r2SCAN meta-GGA predicts that bulk SiGe (F-43m) in which 3.12% of the germanium sites are occupied by zinc (impurity density 7.3×10²⁰ cm⁻³) (atomically ordered alloy, neutral dopants on a regular lattice, r2SCAN cell of the dopant-free crystal, SOC off) (remark: not checked against measurements; the band is ill-defined at some k-points) has a v_doped/v_undoped (band velocity at the Fermi surface, supercell folding corrected) of 0.96, a spectral weight of the unfolded band at the Fermi surface of 70 %, a proportion of the band's wavefunction weight on Zn sites at E = EF of 9.4 % and a Fermi-surface band character from the original atom on the dopant site, before substitution of 1.9 %.

r2SCAN meta-GGA predicts that Al:CdS in the wurtzite (P6₃mc) structure at [Al] = 5.5×10²⁰ cm⁻³, i.e. 2.78% of the Cd sites (non-SOC calculation, ordered array of charge-neutral dopants, undoped r2SCAN+rVV10 cell parameters) (remark: not checked against measurements) has a v_doped/v_undoped (band velocity at the Fermi surface, supercell folding corrected) of 0.99, a spectral weight of the unfolded band at the Fermi surface of 98 %, a proportion of the band's wavefunction weight on Al sites at E = EF of 0.9 % and a Fermi-surface band character from the original atom on the dopant site, before substitution of 1.3 %.

TASK on r2SCAN geometries gives InSb (F-43m) with Ga on 3.12% of the In sites (4.5×10²⁰ cm⁻³) (periodic array of neutral dopants, at the undoped r2SCAN+rVV10 lattice, no spin-orbit coupling) (remark: not checked against measurements) a conduction band velocity normalized to the undoped band's at the level one electron per dopant would reach (corrected for the dopant array's band folding) of 1.01, a spectral weight of the unfolded conduction band at the level corresponding to one electron per dopant of 99 %, a site-projected CB weight on Ga (at the filling level for 1 electron/dopant) of 3.2 % and a projected weight of the undoped conduction band on the atom to be replaced, at the level one electron per dopant would reach of 1.5 %.

LAK on r2SCAN geometries gives GaN (space group P63mc) with 1.39% In occupancy of the Ga sites (6.1×10²⁰ In atoms per cm³) (neutral dopants in a periodic supercell, undoped r2SCAN lattice parameters, without SOC) (remark: not checked against measurements) a conduction band velocity normalized to the undoped band's at the level one electron per dopant would reach (corrected for the dopant array's band folding) of 0.99, a spectral weight of the unfolded conduction band at the level corresponding to one electron per dopant of 99 %, a site-projected CB weight on In (at the filling level for 1 electron/dopant) of 1.7 % and a projected weight of the undoped conduction band on the atom to be replaced, at the level one electron per dopant would reach of 0.5 %.

TASK on r2SCAN geometries predicts that Bi-doped β-Ga2O3 (C2/m, 1.67% of Ga sites substituted, 6.3×10²⁰ cm⁻³) (periodically repeated neutral dopants, site with 6 O neighbors, r2SCAN lattice constants of the pristine host, no SOC) (remark: not checked against measurements) has a conduction band velocity normalized to the undoped band's at the level one electron per dopant would reach (corrected for the dopant array's band folding) of 0.97, a spectral weight of the unfolded conduction band at the level corresponding to one electron per dopant of 93 %, a site-projected CB weight on Bi (at the filling level for 1 electron/dopant) of 0.7 % and a projected weight of the undoped conduction band on the atom to be replaced, at the level one electron per dopant would reach of 0.9 %.

TASK on r2SCAN geometries gives bulk GaAs (F-43m) in which 1.56% of the arsenic sites are occupied by antimony (impurity density 3.4×10²⁰ cm⁻³) (neutral dopants in a periodic supercell, undoped r2SCAN lattice parameters, without SOC) (remark: not checked against measurements) a conduction band velocity normalized to the undoped band's at the level one electron per dopant would reach (corrected for the dopant array's band folding) of 1, a spectral weight of the unfolded conduction band at the level corresponding to one electron per dopant of 99 %, a site-projected CB weight on Sb (at the filling level for 1 electron/dopant) of 0.4 % and a projected weight of the undoped conduction band on the atom to be replaced, at the level one electron per dopant would reach of 0.6 %.